Compound	Symmetry	System	Method	Result
HfZrN2	P-6m2	-	PBEsol	lattice constant a 3.142 Å; unit cell dimension c 5.412 Å; ρ_calc 10.69 g cm⁻³; average nearest-neighbor distance ⟨d_NN⟩ 2.256 Å; distance from nitrogen to the closest atom in its first coordination shell 2.250 Å; maximum distance from N to its first-shell neighbors 2.276 Å
SrPbHf2O6	P4/mmm	-	PBE	lattice constant a 4.144 Å; unit cell dimension c 8.293 Å; ρ_calc 8.717 g cm⁻³; average nearest-neighbor distance ⟨d_NN⟩ 2.240 Å
PbPd2O3	Cmmm	-	r²SCAN	lattice constant a 4.058 Å; b-axis length 12.40 Å; unit cell dimension c 3.523 Å; ρ_calc 8.768 g cm⁻³; average nearest-neighbor distance ⟨d_NN⟩ 2.136 Å
Pd4Au3Ag2Sn3	P-3m1	under biaxial strain of +1.2% in the (11-20) plane	r²SCAN	lattice constant a 4.655 Å; unit cell dimension c 11.56 Å; ρ_calc 12.33 g cm⁻³; average nearest-neighbor distance ⟨d_NN⟩ 2.772 Å; distance from silver to the closest atom in its first coordination shell 2.799 Å; maximum distance from Ag to its first-shell neighbors 3.343 Å